Computed values

- HgTlCl (P4/nmm), (100) surface, 4.4 Å film: HSE06 (remark: doubtful: it includes the strain energy of another functional's geometry) E_surf 0.09 J m⁻²
- Sr2Cu2GeSi (P4mm, no. 99): r2SCAN V/N 22.1 Å³ per atom
- Cu3AsS4 (P-43m, no. 215), vanadium-for-As substitution, 1 in 4: r2SCAN substitution energy E_sub -2.77 eV
- RuRh2Pt (I4/mmm), (100) surface, 5.7 Å film: HSE06 (remark: doubtful: it includes the strain energy of another functional's geometry) E_surf 2.73 J m⁻²